Computed values

crystal; system; theory; remark; H − H(separated reactants) at 298 K [kJ mol⁻¹]
the product complex of the gas-phase silylation RuF5 + Si2Cl6 → Ru(SiCl3)F4 + SiCl3F; quartet; PBE0-D3(BJ)//ωB97X-D3(BJ); not checked against measurements; -288.3